LuIn7Al24P32 (lutetium indium aluminum phosphide) (space group P-43m) | r2SCANh | formation energy -0.68 eV per atom
La-Pd-Cd compound LaPdCd (space group P-62m) | DFT-r2SCAN | bulk modulus 76 GPa
Sn5Te6 (space group C2/m) | DFT-r2SCAN | shear modulus 16 GPa | Young's modulus 42 GPa
Ag3GeTe4 (103) surface (space group I-42m) | r2SCAN+rVV10 | surface energy 0.45 J/m²
CsLaCdTe3 (cesium lanthanum cadmium telluride) (space group Cmcm) | DFT-r2SCAN | electronic permittivity by r2SCAN 5.85
RbBa2As5 (space group Cmc21) | r2SCAN+rVV10 | magnetic moment 0.00 μB per atom
Hf-Co-Ga compound HfCoGa5 (space group P4/mmm) | r2SCAN+rVV10 | magnetic moment 0.00 μB per atom
Na2CdSnS4 (sodium cadmium tin sulfide) (space group I-42m) | r2SCAN+rVV10 | magnetic moment 0.00 μB per atom
CZSiS (space group Pc) | DFT-r2SCAN | energy of the cheapest swap of two unlike atoms 0.25 eV
Mg4CdTe5 (magnesium cadmium telluride) (space group P3m1), neutral tellurium vacancy (VTe), under tellurium-rich conditions | r2SCAN+rVV10 | formation energy 3.02 eV
LaYO2(O2) (space group Cm), magnesium atom occupying an yttrium lattice site (MgY) | the study of a defect (r2SCAN, against HSE06's band edges, with one trapped carrier's self-interaction removed) | defect's formation energy in mid-gap, under the growth that favours it 0.36 eV
Sr2NiH5 (strontium nickel hydride) (space group I4mm) | r2SCAN+rVV10 | formation energy -0.55 eV per atom